Within r2SCAN+rVV10, BeTe (space group R-3m) is found to have an electron effective mass m* of 0.37 m0.
Within r2SCAN, Li4ScNp3S8 (space group R-3m) is found to have a formation enthalpy of -1.91 eV atom⁻¹.
Ca2MoO4 (space group Pbca) was studied in r2SCAN+U, where its mean atoms-in-molecules (AIM) basin volume for Ca equals 12.1 Å³, its mean atoms-in-molecules (AIM) basin volume for Mo equals 10.4 Å³ and its mean atoms-in-molecules (AIM) basin volume for O equals 14.5 Å³.
Within r2SCAN, Mg8Ag2Au (space group C2/m) is found to have an orbital-resolved DOS at EF for Ag 4d (eV⁻¹ per Ag atom) of 0.021 and an orbital-resolved DOS at EF for Au 5d (eV⁻¹ per Au atom) of 0.035.
VIrSi (space group Pnma) was studied in r2SCAN, where its modulus of elasticity in shear equals 126 GPa, its E-modulus equals 315 GPa, its Poisson's ratio equals 0.25, its mass density equals 10.7 g/cm3, its bulk modulus −V(∂P/∂V) equals 206 GPa and its elastic anisotropy index Aᵁ equals 0.12.
Within r2SCAN, In4P6N12S (space group Cm) is found to have a stiffness coefficient c46 of 1.3 GPa.
Within r2SCAN+rVV10, Bi5CuS8 (space group F-43m) is found to have a Pugh ratio (K/G) of 9.79, a vl of 3.39 km/s, a S-wave velocity VS of 1.02 km/s, a mean sound speed of 1.16 km/s, a Debye temperature θD of 116 K and a minimum lattice thermal conductivity κ_min of 0.34 W/(m K).
Within r2SCAN, Zr2Ag2Al (space group Cmmm) is found to have a ρλ along the worst axis of 43.7 ×10⁻¹⁶ Ω m².